{"formula": "monoclinic HfO2", "case": "Ba incorporated on the Hf sublattice (Ba_Hf), net spin 1 μB at charge +1 and 0 μB at charge 0", "xc": "HISS", "remark": "the host also self-traps holes; such barriers missed their lab check, and real ones can be far lower", "hole capture barrier Eb (classical, CCD, initial charge state q = 0) [eV]": 0.00, "nonradiative hole capture barrier in the Marcus approximation, charge state 0 before capture [eV]": 0.01}
{"formula": "beta-Si3N4", "sg": "No. 176", "case": "vacancy-Ge pair (Va_N–Ge_Si), on the N site with 3 Si neighbours at a mean 1.73 Å, net spin 1 μB at charge 0 and 0 μB at charge -1, in a metastable form at charge -1", "xc": "r²SCAN", "remark": "such barriers missed their lab check, and real ones can be far lower", "classical electron trapping barrier from configuration-coordinate potential energy curves, defect charge 0 before capture [eV]": 0.63, "Marcus-theory energy barrier to electron capture, initial charge 0 [eV]": 0.56, "hole capture barrier Eb (classical, CCD, initial charge state q = -1) [eV]": 0.64, "nonradiative hole capture barrier in the Marcus approximation, charge state -1 before capture [eV]": 0.46}